Simulation summary

| compound | symmetry | system | functional | remark | result |
|---|---|---|---|---|---|
| GaN (wurtzite), Zn content 8.33% and Sn content 8.33% of cation sites | - | σ = 0, monodomain, single SQS configuration, Ga₄₀Zn₄Sn₄N₄₈ | DFT-HSE06 | not checked against measurements | e33 0.88 C/m2; e31 -0.45 C/m2; e15 -0.31 C/m2; effective thin-film piezoelectric coefficient e31,f -0.69 C/m2 |
| amorphous In-Ga-Zn oxide (In:Ga:Zn = 2:3:1) | - | O atom (bonded to 1 In, 1 Ga and 1 Zn; 3.53 Å from the defect) at an O vacancy holding one H (charge -1; as H on metal; the missing O was bonded to 2 In and 1 Ga; nearest metals Ga at 1.8 Å, In at 2.2 Å, In at 2.2 Å, Ga at 3.4 Å and In at 3.5 Å) | DFT-r2SCAN | such values missed their lab check; a learned potential made the glass; it may ionize in a larger cell; metals trap two of the electrons, and in HSE06 such forms are almost never as stable as charge +1; includes a lasting rearrangement of the glass; the sign means little, as η is near 1 | ¹⁷O quadrupolar coupling constant C_Q 3.86 MHz; asymmetry η_Q of the quadrupole coupling tensor 0.93 |
| the gas-phase oxidative addition Ir(Me-amd)(CO)2 + SiH4 → IrH(Me-amd)(SiH3)(CO)2 | - | Me-amd: N,N'-dimethylacetamidinate | ωB97X-D3(BJ) | - | Ir partial charge in the first reactant (Hirshfeld scheme) 0.06 e; length of the reacting Si–H bond in the second reactant 1.48 Å; second-reactant Mayer bond order for the Si–H bond that undergoes reaction 0.96; silicon partial charge in reactant 2 (Hirshfeld scheme) 0.29 e |
| In₃Ni₂ | P-3m1, No. 164 | - | LAK | not checked against measurements | total Fermi surface area, summed over both spins 19.9 Å⁻²; average Fermi velocity 8.07 ×10⁵ m/s; g(E_F), electronic density of states per atom at the Fermi level 0.301 states/(eV atom) |
| parallel bilayer of BN midway between Ab Bc and Ab Ca stacking | - | anion positions in capital letters, lowest atomic plane first | RPA@PBEsol on r2SCAN+rVV10 geometries | not checked against measurements; sensitive to the layer spacing, which this method didn't relax | energy relative to Ab Bc stacking 4.79 meV per unit cell |
| atomic Rh adsorbed on Rh(111) precovered with 9.9 AlF per nm² | - | simulation cell of 1.01 nm² in the surface plane | rev-vdW-DF2 | this method missed its lab check on clean surfaces | ΔE_f (reference: Rh(s)) -0.40 eV; E_ads − E_ads(clean surface), positive if weaker -1.95 eV |
| initially bare Cu(110), then modified (added Cl: 1.4 per nm²) | - | recoil ejection of CuCl from the surface, kick along the outward normal to the group CuCl as a whole with ligands that it shared with its neighbours, which has 7 Cu-Cu and 1 Cl-Cu bonds to the surface and whose Cu lies 1.83 Å below the highest atom, 0.72 nm² cell at 0 K, one trajectory after a recoil of 4.452 eV | r2SCAN molecular dynamics | - | maximum pull-back force F_max(CuCl) 2.03 eV/Å; vertical displacement of CuCl at maximum force 0.920 Å; θ of ejected CuCl (from the normal, on clearing the surface) 1 degrees; in-plane translational energy of CuCl on leaving the surface 0.00 eV; internal (rotational + vibrational) kinetic energy of the ejected CuCl as it comes clear 0.06 eV; total kinetic energy of the slab atoms at the moment the CuCl comes clear 0.15 eV |
| the gas-phase dissociative ionization e⁻ + GeCl2(OH) → GeCl(OH)⁺ + Cl + 2 e⁻ | - | - | r2SCAN-D4//ωB97X-D3(BJ) | not checked against measurements | thermochemical threshold at 0 K 11.86 eV |
| dissociative electron attachment to gas-phase WF₂Cl₃ yielding Cl⁻ and WF₂Cl₂ | - | - | B2GP-PLYP-D3(BJ)//ωB97X-D3(BJ) | not checked against measurements | thermochemical threshold at 0 K -0.08 eV |
| a-InGaZnO₄ obtained at a quenching rate of 270 K ps⁻¹ | - | Zn atom (bonded to 4 O at 1.88 to 2.19 Å), quenched sample no. 3, free of defects | LAK on r2SCAN geometries | such values missed their lab check; a learned potential made the glass | C_Q(⁶⁷Zn) -23.4 MHz |
| wurtzite gallium nitride | P6₃mc, No. 186 | Ti replacing Ga (Ti_Ga) | DD-RSH-CAM | less sure for a partly filled d or f shell; this method missed its lab check | (0/1+) donor level above the valence band 3.26 eV; donor ionization energy (0/1+) 0.38 eV |
| monoclinic ZrO2 | P21/c | Mg on Zr's site next to interstitial H, charge -1 | DFT-r2SCAN | such values missed their lab check | initial-state O 1s core-level shift ΔE_B with respect to the perfect crystal for the atom at 3.0 Å from the defect centre -0.41 eV; initial-state O 1s core-level shift ΔE_B with respect to the perfect crystal for the atom at 3.2 Å from the defect centre -0.10 eV; O 1s binding-energy shift from the defect-free crystal in the initial-state approximation (average of 2 atoms 3.3 Å from the defect center) -0.14 eV; initial-state O 1s core-level shift ΔE_B with respect to the perfect crystal for the atom at 3.6 Å from the defect centre -0.10 eV |